Calculated properties

gaseous TiF2(NMe2)⁻, triplet, anion of: (dimethylamido)difluorotitanium
functional: r2SCAN-D4//ωB97X-D3(BJ)
remark: a ground state's spin is unsure
singlet–triplet splitting ΔE$_{ST}$ (singlet minus triplet, no ZPE): 0.08 eV